{"formula": "NF3", "sg": "R3m", "xc": "BSE on r2SCAN", "F K-edge XLD [Mb]": 3.19, "BSE core-exciton binding energy of the first F K-edge peak [eV]": 8.8}